HSE06 on r2SCAN geometries gives a Zn atom (bonded to 4 O; 3.07 Å from the defect) at an O vacancy (charge +2; the missing O was bonded to 4 Zn; nearest metals Zn at 1.9 Å, Zn at 2.3 Å, Zn at 2.3 Å, Zn at 2.6 Å and Zn at 3.1 Å) in amorphous In-Zn mixed oxide with a molar In-to-Zn ratio of 1:5 (remark: such values missed their lab check; a learned potential made the glass) a zinc-67 quadrupolar coupling C_Q of 21.2 MHz.
DFT-r2SCAN predicts that NTa [Fm-3m, #225] (stretched along [110], otherwise unconstrained) (remark: in r2SCAN the structure is unstable, or nearly so, even before it's strained) has an energy relative to the unstrained structure at 7.5% tensile strain of 28.0 meV per atom.
HSE06-D3(BJ)//r2SCAN+rVV10 with a ωB97M-V cluster correction predicts that the etch step (*O)3SiF + CF4(g) → (*O)2SiF2 + *OCF3 (CF4 breaking the Si-O back bond) on amorphous SiO2 with 4.1 OH per nm² (at the Si that starts bonded to F at 1.56, O at 1.61, O at 1.62 and O at 1.63 Å, whose 1.63 Å bond breaks, 1.45 nm² cell) (remark: not checked against measurements; one patch of a glass that a learned potential made; one site of one small amorphous model; the surface is metastable, as it has a lower form) has a reactant adsorption energy (negative if bound) of -0.52 eV and an E(product) − E(separated reactants) of -1.63 eV.
r2SCAN+rVV10 gives an isolated AlN(10-10) slab of 6 cation planes built from the P6_3mc wurtzite phase (2×1 in-plane cell, uptake of 2 HCl per face per 31 Å²) (remark: not checked against measurements) a longitudinal surface stress along the 6.20 Å edge of the surface cell (negative if compressive) of -2.88 N/m, a τ⊥ (surface stress normal to the 6.20 Å cell edge, tension positive) of -1.67 N/m and an abs. shear surface stress (along the 6.20 Å cell axis) of 0.00 N/m.